[DFT (r2SCAN)] SbPO5 (space group P4/nmm): calculated electronic band gap = 2.51 eV
[DFT (r2SCAN)] AgRhO2 (space group P63/mmc, hexagonal) (remark: without LO-TO splitting): highest Γ-point phonon frequency = 622 cm-1
[DFT (r2SCAN)] AgNi5 (space group Pmmm): average volume per atom = 11.7 Å³ per atom
[optB88-vdW] 3R-NbS2 (space group R3m, rhombohedral): electronic DOS in a window of about ±0.2 eV centered on the Fermi energy = 0.978 states/eV per atom, ⟨v_F⟩ = 2.119 10⁵ m/s
[r2SCAN+SOC] Mo4Al3 (space group P6/mmm): calculated electronic band gap = 0.00 eV
[hybrid DFT (HSE06)] LaAuS2 (space group Pnnm, orthorhombic): calculated electronic band gap = 2.43 eV
[DFT (r2SCAN)] ordered In0.4Ga0.6As0.2P0.8 (space group R3m, rhombohedral): electron band mass = 0.09 m0
[DFT-PBEsol] ordered Ba0.5Ca0.5Zn0.5Cd0.5 (space group F-43m, cubic), in the BaCaZnIn lattice (remark: doubtful): electron-phonon mass enhancement parameter λ = 0.681